{"compound": "W3Te2S4", "system": "sheet", "method": "GGA-PBEsol", "remark": "doubtful: the cell and its end members may not have kept one structure", "mixing energy relative to isostructural WTe2 and WS2 sheets [meV/atom]": 6.819}
{"compound": "ordered WTe1.5S0.5", "system": "sheet", "method": "RPBE", "remark": "doubtful: it includes the strain energy of another functional's geometry", "mixing energy relative to isostructural WTe2 and WS2 sheets [meV/atom]": 12.56}